Simulation summary

Calculations on a (110) slab of NiPt3 in Pmmm (6.6 Å film) with r²SCAN yield a density of states N(E) averaged over approximately EF ± 0.2 eV of 1.075 states/eV per atom, a spin polarization near EF of -54.36 % and a largest on-site spin moment of 1.225 μB.
Calculations on Bi substituting for Te in Zn4Se3Te in Pmm2 (1 in 4) with r2SCAN+D3(BJ) yield a ΔE_sub of 1.7 eV.